DFT results

Crystal	System	Functional	Remark	Segregation energy from its most stable site in bulk Cu (negative if bound) (most stable site) [eV]
Ta at the Σ11 [1-10] symmetric tilt grain boundary with (113) boundary plane in fcc Cu	1.18 solute atoms per nm²	r2SCAN	this method missed its lab check	-0.29